Computed values

formula; symmetry; theory; shortest center-to-vertex distance in the F coordination polyhedron [angstrom]; distance from F to its farthest first-shell neighbor [angstrom]
SiF4; C2/c; HSE06+D3; 1.564; 1.564